First-principles data

DFT-r2SCAN gives gamma-Y2Si2O7 a ΔEf of -3.50 eV/atom.